## a free-standing (101) film of 6 cation layers cut from tetragonal (P42/nmc) HfO2, indexed on a 3.6 × 3.6 × 5.2 Å cell, bare, doped with 1 Al for Hf and 1 F for O per 45 Å² cell, dopants in the middle layers
r2SCAN+rVV10 results
remark: not checked against measurements; the doped film is only metastable
solution energy (taking up corundum and HF and giving off monoclinic HfO2 and H2O): 0.085 eV per Al
absolute value of the change in the vacuum potential jump on dopant incorporation: 0.18 eV